Calculated properties

We ran PBE0-D3(BJ)//ωB97X-D3(BJ) on the reaction TaCl₃I(g) + e⁻ → TaCl₃⁻(g) + I(g) (remark: not checked against measurements; a ground state's spin is unsure) and found that its thermochemical threshold energy at 0 K is 1.61 eV.